B2 PdCu, Zr dopant on a Pd site (Zr(Pd)), 1 of 16 replaced by hybrid DFT (HSE06) => electronic DOS in a window of about ±0.4 eV centered on the Fermi energy 0.212 states/eV per atom
cobalt silicide (Co8Si) in I4/mmm, (110) surface, 20.8-Å-thick slab by DFT (PBEsol) => net spin moment 1.3 μ_B/atom